r²SCAN run on NiSmP (P63/mmc, #194) finished: mean Bader basin volume (Sm) = 17.5 Å³, mean Bader basin volume (Ni) = 15.0 Å³, mean Bader basin volume (P) = 20.5 Å³
r2SCAN+rVV10 shifted to the HSE06 gap run on C15H12N2O6 (P-1, #2) finished: onset of direct absorption at 1 per μm = 4.05 eV, calculated onset above band gap = 0.18 eV, onset of direct absorption at 10 per μm = 4.51 eV, direct absorption at 589 nm = 0.00 per μm, efficiency of an ideal solar cell 0.5 μm thick by direct absorption = 0.0 %